Computed values

## Pb₄Zr₃TiO₁₂ (PZT 75/25) [I4mm]
HSE06 results
computed E_gap with SO coupling: 3.01 eV
density ρ: 7.87 g/cm^3
energy above the convex hull of competing phases: 48 meV/atom

## Mg₂GaCr₃S₈ [R3̄m]
r²SCAN results
mean atomic volume: 19.0 Å³/atom

## MoPt₂Si₃ [Pmc2₁]
r²SCAN results
bulk modulus B_0: 208 GPa

## Zn₁₆Ga₈AsO₁₆N₇ [Pm]
B3LYP results
total magnetic moment per atom: 0.00 Bohr magnetons per atom

## NaErTi2O6 [Pmc21]
r²SCAN results
modulus of elasticity in shear: 89 GPa
modulus of elasticity in tension: 225 GPa

## InAlSb₂ [P4̄m2]
r2SCAN+rVV10 results
mean atomic volume: 31.8 Å³/atom

## Ga₂AlAsTe₃ [Cm], (001)-oriented surface
r²SCAN results
remark: may be polar
surface energy per unit area: 0.46 J/m2

## CeCo₉Si₄ [I4/mcm], (110)-oriented surface
r²SCAN results
adsorption energy of H₂O calculated with the r²SCAN functional: -0.83 eV
adsorption energy of NH₃ calculated with the r²SCAN functional: -1.00 eV
r²SCAN relative adsorption energy ΔΔE_ads(H₂O − NH₃): 0.17 eV

## CsSnI₃ (cesium tin iodide) [Pnma]
HSE06 results
computed min. direct gap: 2.83 eV
computed E_gap with SO coupling: 2.56 eV
density ρ: 4.53 g/cm^3
energy above the convex hull of competing phases: -10 meV/atom

## BiO(NO3) [Aem2]
r2SCAN+rVV10 results
density ρ: 6.08 g/cm^3
energy above the convex hull of competing phases: 43 meV/atom
cohesive energy: 3.89 eV per atom
observed: BiO(NO3) (phase not stated): density = 4.93 g/cm³ (298 K)

## BaCaHf₇O₁₆ [R3]
r2SCAN0 results
computed electronic band gap: 7.14 eV

## Sc₂SbTe [R3̄m], (101̄4)-oriented surface
r²SCAN results
surface energy per unit area: 0.49 J/m2

## Mg₇In₂ [P3̄1m]
r²SCAN results
mean atomic volume: 22.8 Å³/atom

## Y₃Ni₂Al₉ [Immm]
r²SCAN results
mean formation energy of a set of vacancies: 1.34 eV

## SrLaGa₄ [P6/mmm], hydrogen interstitial
r²SCAN results
interstitial hydrogen binding energy: 0.30 eV
V(host + one H atom) − V(host): -0.7 Å³
M_tot(host cell + one H atom) − M_tot(host cell): 0.00 μB

## Sc₃SeS₂ [C2/m]
r2SCAN+rVV10 results
mean atomic volume: 18.4 Å³/atom

## chalcopyrite magnesium germanium arsenide, (110)-oriented surface
r2SCAN+rVV10 results
semi-local DFT electron affinity (EA): 3.95 eV
ionisation potential from a semi-local functional: 5.21 eV

## NiCO₃ (nickel carbonate) [R3̄c]
r²SCAN results
degree of elongation of the equilibrium particle shape: 1
equilibrium crystal shape (ECS) flatness: 1.53
dominant facet family's share of the equilibrium crystal shape (ECS) area: 98 %
mean specific surface energy of the Wulff polyhedron: 0.65 J/m2
energy of formation for a particle 5 nanometres in size: -1.353 eV per atom
equilibrium morphology sphericity: 0.78

## Cu₇FeV₈O₃₂ [C2/m]
HSE06+D3 results
mean atomic volume: 10.5 Å³/atom

## Rh₂Ge [Pnma]
r²SCAN results
energy cost of the most favourable interchange of two atoms of different species: 2.75 eV

## V3Ru4Si [Im-3m], (110) surface, slab: large
r²SCAN results
H adsorption energy (r2SCAN): -1.05 eV
adsorption energy of CO calculated with the r²SCAN functional: -2.528 eV
r2SCAN adsorption energy of H relative to that of CO: 1.48 eV

## As₅Se₈ [F4̄3m]
r2SCAN+rVV10 results
density ρ: 4.99 g/cm^3
energy above the convex hull of competing phases: 92 meV/atom
cohesive energy: 2.88 eV per atom
density of states at the Fermi energy: 0.28 per eV per atom

## Sr2CrO5 [C2/m]
r2SCAN+U results
density ρ: 3.95 g/cm^3
energy above the convex hull of competing phases: 61 meV/atom

## Sr3Ga2O6 [R3c], (0001) surface
r²SCAN results
surface energy per unit area: 1.00 J/m2